Calculated properties

Li5AuCu4 in Cmmm was studied in HISS, where its calculated band gap equals 0.00 eV.